NiO2F2 (P-1), +2.4% uniaxial strain along [010], other dimensions held / r²SCAN+rVV10 / mean nearest-neighbour distance 1.605 Å / shortest F–X distance (X in the first shell) 1.824 Å / longest center-to-vertex distance in the F coordination polyhedron 1.959 Å